Compound & Symmetry & Case & Method & Result \\
\hline
LiSrTiH6 & F-43m & [111] axis strained by -3%, remaining dimensions unchanged & PET-OMat-S+D3(BJ) (machine-learned potential) & strain energy E_s 2.410 meV atom⁻¹; σ (uniaxial, tension positive) -2.138 GPa \\
CdS & P63mc & under biaxial strain of +1% in the (10-10) plane, other dimensions fixed & Stillinger-Weber (force field) & strain energy E_s 2.296 meV atom⁻¹; mean in-plane stress (negative in compression) 1.474 GPa \\
Ni5CuAl6 & Cmmm & +3.6% shear strain between [001] and [100] & MACE-MPA-0 (machine-learned potential) & strain energy E_s 5.491 meV atom⁻¹; stress in shear 4.033 GPa \\
Ga6AlP3As4 & R3m & +2% biaxial strain in the (0001) plane, other dimensions held & SevenNet-l3i5 (machine-learned potential) & strain energy E_s 8.508 meV atom⁻¹; mean in-plane stress (negative in compression) 2.917 GPa \\
Ni2InSb & Pmn21 & [001], [010] shear strain component = +5.4% & SevenNet-0 (machine-learned potential) & strain energy E_s 3.337 meV atom⁻¹; stress in shear 1.206 GPa \\
Sr2HfTiO6 & Fm-3m & +1% equibiaxial strain in (001) & GGA-PBEsol & strain energy E_s 2.884 meV atom⁻¹; mean in-plane stress (negative in compression) 3.759 GPa \\
PVO4 & Cmmm & +2.4% equibiaxial strain in (001) & PET-OMat-S (machine-learned potential) & strain energy E_s 12.86 meV atom⁻¹; mean in-plane stress (negative in compression) 8.968 GPa \\
RbCdF3 & Pm-3m & under biaxial strain of -2.25% in the (110) plane, other dimensions fixed & CHGNet 0.3.0+D3(BJ) (machine-learned potential) & strain energy E_s 6.674 meV atom⁻¹; mean in-plane stress (negative in compression) -2.998 GPa \\